{"formula": "one He atom on free-standing pristine monolayer h-BN", "case": "at the transition state for passing through", "xc": "r2SCAN+rVV10", "deformation energy of the sheet [eV]": 1.62, "net spin moment [μB]": 0.00}
{"formula": "OH(ads) on CO-precovered Rh(111) with a CO areal density of 9.9 × 10^14 cm⁻²", "case": "1.01 nm² surface supercell", "xc": "optB88-vdW//rev-vdW-DF2", "remark": "the same calculation in rev-vdW-DF2 missed its lab check on clean surfaces", "formation energy (against H2O(g) and H2(g)) [eV]": 0.22, "change in adsorption energy from the clean surface (positive if weaker) [eV]": 0.26}
{"formula": "Rb₂LaNb₂O₇", "sg": "Cmcm", "case": "r²SCAN geometry, cell setting with c < b < a", "xc": "LAK", "mean Fermi velocity [×10⁵ m/s]": 5.65}
{"formula": "noncentrosymmetric orthorhombic Pca2₁ polymorph of ZrO₂", "case": "(001) film, 0% biaxial strain, homogeneous switching with exchange of the polar and spacer layers", "xc": "DFT (PBEsol)", "remark": "not checked against measurements", "switching barrier [meV per formula unit]": 43.7, "spontaneous polarization (half the charge switched along c) [μC/cm²]": 54.5}
{"formula": "RhCl(CO)₂ + BH₃ → RhH(CO)₂ + BH₂Cl (gas-phase ligand exchange)", "xc": "r2SCAN-D4//ωB97X-D3(BJ)", "remark": "not checked against measurements", "reaction enthalpy at 298 K [kJ/mol]": -7.1}
{"formula": "hexagonal GeO₂", "case": "boron substitutional on germanium (BGe), charge -1, atom: Ge with 4 O at 1.72 to 1.78 Å, 2.9 Å from the defect", "xc": "HSE06 ΔSCF on r2SCAN geometries", "remark": "such values missed their lab check", "core-level Ge 2p binding-energy shift (relative to the perfect crystal) [eV]": -0.86}
{"formula": "amorphous InGaZnO4", "case": "O atom (neighbours Ga at 1.82 Å (which has 4 O), Zn at 1.97 Å (3 O), In at 2.09 Å (5 O); 2.41 Å from the defect) at an O vacancy (charge 0; the missing O was bonded to 1 In, 1 Ga and 1 Zn; nearest metals Zn at 1.7 Å, Ga at 1.7 Å, In at 2.5 Å, Ga at 2.6 Å and In at 2.9 Å)", "xc": "LAK on r2SCAN geometries", "remark": "such values missed their lab check; a learned potential made the glass; includes a lasting rearrangement of the glass", "quadrupole coupling C_Q of ¹⁷O [MHz]": 5.15, "field-gradient asymmetry η": 0.38}
{"formula": "half-Heusler MgCuSn", "xc": "r2SCAN meta-GGA", "remark": "not checked against measurements", "product ρλ of resistivity and mean free path (constant mean free path) [×10⁻¹⁶ Ω m²]": 10.7}
{"formula": "gas-phase protolysis IrCp(CO)2 + HCOOH → Ir(HCOO)(CO)2 + CpH", "xc": "PW6B95-D3(BJ)//ωB97X-D3(BJ)", "remark": "the same calculation in ωB97M-V missed its lab check on transition metals' reaction enthalpies", "reaction enthalpy at 298 K [kJ/mol]": 68.1}
{"formula": "the reaction SiF3I* → SiF2I* + F* on Ni/Si-terminated NiSi(111)", "xc": "harmonic transition-state theory on RPBE//rev-vdW-DF2", "remark": "only an estimate, as no saddle converged", "log10 of the backward rate constant in s⁻¹ (300 °C, per site at unit coverages)": -3.5, "log10 of the reaction probability per collision from the gas (300 °C)": -12.7}
{"formula": "gaseous SnFCl⁻", "case": "doublet, anion of: chlorofluorotin", "xc": "ωB97X-D3(BJ)", "zero-point energy [eV]": 0.055}
{"formula": "the Ti vacancy on Si/Ti-terminated Mn5Si3-type Ti5Si3(0001)", "case": "ideal cut, lowest-energy termination", "xc": "DFT (PBEsol)", "remark": "the same calculation in r2SCAN missed its lab check on pure metals' adatoms; its lowest form is Si vacancy plus Si on Ti's site; uses lower magnetic states in which it wasn't relaxed", "migration barrier [eV]": 2.65, "activation energy of diffusion, formation plus migration (stoichiometric crystal at 300 °C) [eV]": 4.19, "migration barrier counted from the lowest metastable state on its path [eV]": 2.19}
{"formula": "wurtzite AlN with Sc on 25% of the cation sites", "case": "(0001) film at +3% biaxial strain, one quasi-random Al36Sc12N48 cell", "xc": "r2SCAN+rVV10", "effective coordination number of Al": 4.0, "mean bond length of Al [Å]": 1.923, "effective coordination number of Sc": 4.1, "mean bond length of Sc [Å]": 2.108, "effective coordination number of N": 3.8, "mean bond length of N [Å]": 1.954}
{"formula": "aqueous-phase Si–F bond breaking induced by the OH⁻ ion in Si(SiH₃)₃–F (model cluster for halogen-etched silicon)", "case": "microsolvated by 3 extra waters, 1 mol/L etchant, associative route", "xc": "ωB97M-V/SMD//B3LYP-D4", "remark": "this method missed its lab check", "electronic energy of the reactant complex relative to the separated reactants [kJ/mol]": -41.2, "electronic energy of the first transition state relative to the separated reactants (Si-O forms and H transfer) [kJ/mol]": -41.9, "electronic energy of the intermediate relative to the separated reactants (adduct) [kJ/mol]": -88.9, "electronic energy of the second transition state relative to the separated reactants (Si-F breaks) [kJ/mol]": -80.0, "electronic energy of the product complex relative to the separated reactants [kJ/mol]": -99.9}
{"formula": "SiH₃Cl(a) → SiH₃(a) + Cl(a) on the Si-terminated (111) face of NiSi₂", "xc": "rev-vdW-DF2", "remark": "not checked against measurements", "reaction energy (each species adsorbed separately) [eV]": -0.89}
{"formula": "gaseous NiCl(AsH3)", "case": "name: (arsine)chloronickel", "xc": "ωB97M-V//ωB97X-D3(BJ)", "remark": "not checked against measurements", "adiabatic ionization energy [eV]": 8.25}
{"formula": "cyclo[CH₂CH₂CH₂CH₂CH₂]* + * → cyclo[CH₂CH₂CH₂CH₂CH]* + H* over Ru(0001)", "xc": "harmonic transition-state theory on r2SCAN+rVV10//rev-vdW-DF2", "remark": "the same calculation in rev-vdW-DF2 missed its lab check on barriers", "log10 of the forward rate constant in s⁻¹ (200 °C)": 7.0, "log10 of the forward rate constant in s⁻¹ (300 °C)": 7.9, "log10 of the forward rate constant in s⁻¹ (400 °C)": 8.6, "log10 of the backward rate constant in s⁻¹ (300 °C, per site at unit coverages)": 4.3, "log10 of the reaction probability per collision from the gas (300 °C)": -1.3}
{"formula": "self-trapped holes (a peroxide at charge +2) in amorphous In-Ga-Zn oxide (In:Ga:Zn = 4:2:3)", "case": "Fermi level at the conduction band minimum, against the perfect film", "xc": "r2SCAN meta-GGA", "remark": "a learned potential made the glass; not checked against measurements, and a related check on crystals missed", "standard deviation over sites at the top of the valence band of the formation energy (charge +2) [eV]": 0.36}
{"formula": "Ag at the coincidence interface of Cu(111) with Ta-terminated WC-type TaN(0001)", "case": "most stable site, one solute atom per 0.66 nm², matched at 4:3 surface cells, rotated by 30°, TaN strained by -0.6% and -0.6%", "xc": "r2SCAN meta-GGA", "remark": "an idealized interface, with no sites tried inside the TaN", "shortest Ag-Cu distance from the solute [Å]": 2.55, "Bader charge of the Ag solute [e]": -0.18, "Voronoi volume of the Ag solute [Å³]": 12.4}
{"formula": "reaction Al(CH₃)₂Cl(g) + Si₂H₆(g) → Al(SiH₃)(CH₃)₂(g) + SiH₃Cl(g)", "xc": "ωB97M-V//ωB97X-D3(BJ)", "remark": "not checked against measurements", "activation enthalpy at 298 K (from separated reactants, singlet path) [kJ/mol]": 140.0}
{"formula": "Mo_4 cluster on the clean α-Al₂O₃(0001) surface", "case": "lowest-energy structure lying parallel to the surface", "xc": "r2SCAN+rVV10", "remark": "the flat form isn't level", "shortest Mo-Mo distance within the cluster [Å]": 2.17, "shortest distance to a surface O atom [Å]": 2.11, "net Bader charge on the cluster [e]": 0.25, "net Hirshfeld spin moment on the cluster [μB]": 1.8, "adhesion energy against the free cluster frozen in this shape (positive if bound) [eV]": 5.94}
{"formula": "3-atom Ag cluster on the W(110) surface", "case": "lowest in energy among the heaped or upright isomers", "xc": "r2SCAN+rVV10", "remark": "the heaped form may be barely stable, or a saddle", "shortest Ag-Ag distance within the cluster [Å]": 2.66, "shortest distance to a surface W atom [Å]": 2.70, "net Bader charge on the cluster [e]": -0.42, "net Hirshfeld spin moment on the cluster [μB]": 0.0, "adhesion energy against the free cluster frozen in this shape (positive if bound) [eV]": 5.46}
{"formula": "the asymmetric 40.5° grain boundary (5 -14 3)/(-5 -13 6) (Σ23) in bcc Nb", "xc": "r2SCAN meta-GGA", "remark": "may depend on the cell's size", "radius of the largest interstitial hole, to the nearest nucleus [Å]": 2.17}
{"formula": "wurtzite CoO(0001) with 5.7 bridging OH per nm² (a model of cobalt's native oxide)", "case": "tricarbonyl(trimethylenemethane)ruthenium adsorbed on a full inhibitor layer of acetylacetone (enol) (bound by Hacac + OH* → C5H7O2* + H2O; 2.8 per nm²), 1.40 nm² cell, gas at 10 Pa", "xc": "transition-state theory on r2SCAN+rVV10", "remark": "not checked against measurements; with estimated vibrations", "log10 of the equilibrium fractional coverage by the intact molecule, ignoring reactions (250 °C)": -8.7}